Simulation summary

Crystal; Space group; Case; Theory; Remark; Result; measured
(1 1 0) K3ReH6 surface; Fm-3m, No. 225; 9.0 Å film; PBEsol+SOC; doubtful; "maximum atom-resolved spin moment 1.150 μ_B; maximum absolute local orbital moment 0.526 μ_B"; -
ordered Ga0.25Al0.75As; P3m1, No. 156; neutral gallium-on-arsenic antisite defect (site 4 of 4), 32-atom cell; vdW-DF-C09; -; maximum atom-resolved spin moment 0.017 μ_B; -
BeV2O6; C2, No. 5; neutral vanadium self-interstitial, 36-atom cell; DFT (PBEsol); doubtful: differences from other cells or methods may come from unequal k-meshes, smearings or other settings; maximum atom-resolved spin moment 1.177 μ_B; -
Tl2CrFeF6; I4/mmm; -; DFT (PBEsol); -; maximum atom-resolved spin moment 3.276 μ_B; -
(1 1 0) LaCu2F6 surface; C2/m, No. 12; 3.7 Å film; r2SCAN+D4; -; maximum atom-resolved spin moment 0.428 μ_B; -
(10-10) EuHgPb surface; P63mc, No. 186; 12.9 Å film; DFT (PBEsol); -; maximum atom-resolved spin moment 6.928 μ_B; -
Ti5Tl3; Cmmm, No. 65; -; mTASK; -; maximum atom-resolved spin moment 1.486 μ_B; -
MnCu2O5; C2/m, No. 12; neutral oxygen vacancy (2-fold site), 32-atom cell; DFT (PBEsol); doubtful: two programs disagree under PBEsol; maximum atom-resolved spin moment 1.755 μ_B; -
MnFe3Co; Cmmm, No. 65; -; HISS; -; maximum atom-resolved spin moment 3.647 μ_B; -
DyVO4; I41/amd; -; DFT (r2SCAN); -; maximum atom-resolved spin moment 4.858 μ_B; ordered moment 9 μB (for Dy, 1.85 K)
InNbO4 (indium niobate); P2/c, No. 13; selenium atom occupying an indium lattice site, 1 in 4; r2SCAN+rVV10; doubtful: the result may have an error that comes from the set-up or the analysis; maximum atom-resolved spin moment 0.247 μ_B; -
Sr3TiFe2O9; P-3m1, No. 164; -; HSEsol; -; maximum atom-resolved spin moment 3.599 μ_B; -